Calculated properties

With DLPNO-CCSD(T)/CBS//B3LYP-D4 plus ωB97M-V/SMD solvation, we obtain for water attack on GeH3-OH with Ge–O bond rupture under aqueous conditions (3 further explicit waters, in pure water, associative path) (remark: this method missed its lab check; in ωB97M-V/SMD it lies below a neighboring minimum, so is no barrier from that side) a Gibbs energy of the first transition state relative to the separated reactants (Ge-O forms and 2 H transfers, 25 °C) of 107.4 kJ/mol.
With DLPNO-CCSD(T)/CBS//B3LYP-D4 plus ωB97M-V/SMD solvation, we obtain for the SiH2(OH)-SiH3 silicon model cluster with its Si-Si bond oxidized by H2O2 + F⁻ in aqueous solution (3 further explicit waters, etchant at 1 mol/L, its parts already together, multistep oxidation) (remark: this method missed its lab check; the vibrations don't confirm a saddle) a Gibbs energy of the first transition state relative to the separated reactants (Si-O forms and H transfer, 25 °C) of 57.4 kJ/mol.
Calculations on the aqueous cleavage of the Si-O bond of Si(SiH3)3-OH (a cluster model of silicon) by acid hydrolysis with H3O⁺ (3 further explicit waters, etchant at 1 mol/L, associative path) with LC-ωPBE-D3(BJ)/SMD//B3LYP-D4 (remark: this method missed its lab check; no saddle was found, so a constrained structure stands in for it; in ωB97M-V/SMD it lies below a neighboring minimum, so is no barrier from that side; probably too high, as the hydronium must stay beside the bond) yield a Gibbs energy of the first transition state relative to the separated reactants (Si-O forms, 25 °C) of 72.7 kJ/mol.
Calculations on water-induced Si–O bond scission in aqueous Si(GeH3)3-OH (a molecular model of SiGe) (3 further explicit waters, in pure water, associative path) with LC-ωPBE-D3(BJ)/SMD//B3LYP-D4 (remark: this method missed its lab check; in ωB97M-V/SMD it lies below a neighboring minimum, so is no barrier from that side; the vibrations don't confirm a saddle) yield a Gibbs energy of the first transition state relative to the separated reactants (Si-O forms and H transfer, 25 °C) of 90.0 kJ/mol.